DFT results

- Ce3TiO7 in Cmcm: r2SCAN+U net magnetization 0.18 μB/atom
- RbCu2PuBr6 in R-3, #148: r2SCAN+rVV10 net magnetization 0.00 μB/atom
- BaCu(SeO3)2 in P2_1/c, #14: DFT (r2SCAN) net magnetization 0.10 μB/atom
- VNiIrGa in I-4m2, #119: DFT (r2SCAN) net magnetization 0.25 μB/atom
- Ca6RhBi2 in P-62m, #189: r2SCAN+rVV10 net magnetization 0.20 μB/atom
- NiPd6Al in Cmmm, #65: DFT (r2SCAN) net magnetization 0.00 μB/atom
- Y2GaTe in Cmcm: r2SCAN+rVV10 net magnetization 0.04 μB/atom
- RhGeO4 in I41md: DFT (r2SCAN) net magnetization 0.17 μB/atom
- Mn3Pt in P63/mmc: DFT (r2SCAN) net magnetization 0.92 μB/atom
- NbNiAl in Imma, #74: DFT (r2SCAN) net magnetization 0.00 μB/atom
- V3MoFe2 in P4/mmm, #123: DFT (r2SCAN) net magnetization 0.26 μB/atom
- La6RuAg2 in P21/c: DFT (r2SCAN) net magnetization 0.08 μB/atom